First-principles data

Formula, Space group, System, Theory, Remark, Result
HfZrO₄ (hafnium zirconium oxide), "Cmmm, No. 65", gold substituting for zirconium, DD-RSH-CAM, -, "zero-phonon energy for hole capture at a centre of charge -2 3.25 eV; lattice relaxation energy for hole capture by the -2 charge state 1.44 eV; mean phonon energy ħω for hole capture at q = -2 67 meV; lower bound on the Huang–Rhys factor S for hole capture in charge state -2 21.7; classical hole capture barrier (q = -2) 0.57 eV; Eem (radiative h⁺ capture, initial charge -2) 1.81 eV"
4H-SiC, -, "gallium substituting for carbon, 2b site, CN = 4 (Si), d_avg = 1.88 Å", DD-RSH-CAM, this method missed its lab check on levels, "zero-phonon energy for hole capture at a centre of charge -1 1.83 eV; lattice relaxation energy for hole capture by the -1 charge state 0.37 eV; mean phonon energy ħω for hole capture at q = -1 82 meV; lower bound on the Huang–Rhys factor S for hole capture in charge state -1 4.5; classical hole capture barrier (q = -1) 1.45 eV; Eem (radiative h⁺ capture, initial charge -1) 1.46 eV"
AlAs (aluminum arsenide), -, chromium substituting for aluminum, hybrid DFT (HSE06), this method missed its lab check on levels, "zero-phonon energy for hole capture at a centre of charge -1 1.06 eV; lattice relaxation energy for hole capture by the -1 charge state 0.19 eV; mean phonon energy ħω for hole capture at q = -1 36 meV; lower bound on the Huang–Rhys factor S for hole capture in charge state -1 5.3; classical hole capture barrier (q = -1) 0.97 eV; Eem (radiative h⁺ capture, initial charge -1) 0.86 eV"
ZrO2, Pca21, "Cl on O's site, on the 4a site with 3 Zr + 1 O neighbours at a mean 2.23 Å", r²SCAN with HSE06 band edges + a polaron self-interaction correction, a charge may not be stable; this method missed its lab check on levels, zero-phonon energy for hole capture at a centre of charge 0 4.75 eV; lattice relaxation energy for hole capture by the 0 charge state 0.69 eV; mean phonon energy ħω for hole capture at q = 0 69 meV; lower bound on the Huang–Rhys factor S for hole capture in charge state 0 10.0; classical hole capture barrier (q = 0) 5.98 eV; emission linewidth at 300 K for hole capture by the 0 charge state 0.55 eV
In3AlAs4, P-43m, "Cu on In's site, an ordered alloy", hybrid DFT (HSE06), this method missed its lab check on levels, "zero-phonon energy for hole capture at a centre of charge -2 0.67 eV; lattice relaxation energy for hole capture by the -2 charge state 0.12 eV; mean phonon energy ħω for hole capture at q = -2 20 meV; lower bound on the Huang–Rhys factor S for hole capture in charge state -2 5.9; classical hole capture barrier (q = -2) 0.66 eV; Eem (radiative h⁺ capture, initial charge -2) 0.55 eV"
cristobalite-like GeSe2, I-42d, Mo on Ge's site, hybrid DFT (HSE06), -, "zero-phonon line for electron capture in charge state +1 1.66 eV; reorganisation energy λ for electron capture by a centre of charge +1 0.30 eV; mean phonon energy Eph for capture of an electron by the +1 charge state 27 meV; S (Huang–Rhys, lower bound) for e⁻ capture at q = +1 11.3; classical activation energy for non-radiative electron capture by a centre of charge +1 1.52 eV; PL band maximum ħω_max for radiative capture of a CBM electron in charge state +1 1.35 eV"
beta-Ga2O3, C2/m, "Ba on Ga's site, on the 4i site with 4 O neighbours at a mean 1.85 Å", r²SCAN with HSE06 band edges + a polaron self-interaction correction, this method missed its lab check on levels, "zero-phonon line for electron capture in charge state 0 2.40 eV; reorganisation energy λ for electron capture by a centre of charge 0 1.26 eV; mean phonon energy Eph for capture of an electron by the 0 charge state 59 meV; S (Huang–Rhys, lower bound) for e⁻ capture at q = 0 21.2; classical activation energy for non-radiative electron capture by a centre of charge 0 0.26 eV; emission linewidth at 300 K for electron capture by the 0 charge state 0.71 eV"
sellaite (MgF₂), -, arsenic interstitial, DD-RSH-CAM, a lower state may be missing; this method missed its lab check on levels, "zero-phonon line for electron capture in charge state +3 7.30 eV; reorganisation energy λ for electron capture by a centre of charge +3 3.75 eV; mean phonon energy Eph for capture of an electron by the +3 charge state 53 meV; S (Huang–Rhys, lower bound) for e⁻ capture at q = +3 70.9; classical activation energy for non-radiative electron capture by a centre of charge +3 0.84 eV; PL band maximum ħω_max for radiative capture of a CBM electron in charge state +3 3.55 eV"